Computed values

| Crystal | Symmetry | Case | Theory | Remark | Result | measured |
|---|---|---|---|---|---|---|
| CsCl-type CaTl(110) | - | - | r²SCAN+rVV10 | - | E_vac − EF 3.34 eV | - |
| PdSb2 | No. 205 | - | PBEsol with the coupling to phonons | - | Sommerfeld constant γ 2.83 mJ/(mol K²) | - |
| NaHgIn4 | No. 65 | - | r²SCAN | - | magnetization M 0.00 μ_B/atom | - |
| NdTaO4 | P21/c | - | r²SCAN | - | κph,a (300 K, r2SCAN BTE) 1.95 W/mK; lattice thermal cond. κ_latt ∥ b (T = 300 K, r2SCAN, Boltzmann eq.) 3.23 W/mK; c-axis lattice thermal conductivity at room temperature from the Boltzmann transport equation with r2SCAN 4.37 W/mK; phonon mean free path at 50% cumulative lattice thermal conductivity at room temperature (BTE, r2SCAN) 11.8 nm; direction-averaged phonon thermal conductivity of the isotopically pure crystal at room temperature from the Boltzmann transport equation with r2SCAN 3.20 W/mK; four-phonon scattering rate of heat-carrying phonons normalized to their total rate at room temperature (Boltzmann equation, r2SCAN functional) 10.2 % | - |
| Nb4ZnSi | P4/mcc | (221) surface | r²SCAN | - | E_vac − EF 4.03 eV | - |
| MgZn7O8 | No. 156 | - | HSE06 | - | ΔEf -1.69 eV per atom | - |
| RaGe4O9(10-10) | No. 150 | - | r²SCAN | - | specific surface energy 1.17 J/m² | - |
| double perovskite K2LiInF6 | - | - | r²SCAN | - | elastic shear modulus 26 GPa; E-modulus 67 GPa | - |
| 15R-ZnS | - | - | r²SCAN+rVV10 | - | κph,a (300 K, r2SCAN BTE) 34.62 W/mK; lattice thermal cond. κ_latt ∥ b (T = 300 K, r2SCAN, Boltzmann eq.) 34.62 W/mK; c-axis lattice thermal conductivity at room temperature from the Boltzmann transport equation with r2SCAN 34.82 W/mK; phonon mean free path at 50% cumulative lattice thermal conductivity at room temperature (BTE, r2SCAN) 339.2 nm; direction-averaged phonon thermal conductivity of the isotopically pure crystal at room temperature from the Boltzmann transport equation with r2SCAN 38.70 W/mK; four-phonon scattering rate of heat-carrying phonons normalized to their total rate at room temperature (Boltzmann equation, r2SCAN functional) 24.0 % | ZnS (phase not stated): thermal conductivity = 27 W/(m K) (polycrystal, CVD, multispectral grade); ZnS (wurtzite, P63mc): thermal conductivity = 27 W/(m K) (in the basal plane) |
| AgHg2InSe4 | No. 121 | temperature: 300 | Boltzmann equation in the hybrid HSE06 | k-mesh untested | direction-averaged lattice thermal conductivity κ_lat at room temperature from the HSE06 phonon BTE 0.85 W/mK; phonon thermal conductivity κph in the direction where it is lowest, from the Boltzmann equation with HSE06 at room temperature 0.80 W/mK; max-to-min anisotropy ratio of the phonon thermal conductivity at room temperature from HSE06 BTE calculations 1.09 | - |
| KNi2In9 | P6/mmm | - | PBEsol | - | magnetization M 0.00 μ_B/atom | - |
| Y3NiZn3Ge2 | P-62m | - | r²SCAN | - | TD-DFT reflectivity R at λ = 58.4 nm 0.80 %; TD-DFT reflectivity R at λ = 30.4 nm 1.54 %; attenuation length at a wavelength of 58.4 nm from time-dependent DFT 38.5 nm; attenuation length at a wavelength of 30.4 nm from time-dependent DFT 15.9 nm | - |
| Y2IrGe | No. 38 | - | r²SCAN | - | bulk modulus B0 101 GPa | - |
| InTe | No. 160 | - | a fit to the RPA's screening (on r²SCAN's bands) | - | reciprocal screening length 1.14 Å⁻¹ | - |
| RhAs | Pnma | - | PBEsol with the coupling to phonons | - | Sommerfeld constant γ 3.08 mJ/(mol K²) | - |
| BaCuCl3 | No. 14 | - | HSE06 | - | theoretical smallest direct band-gap energy Eg,dir 4.48 eV | - |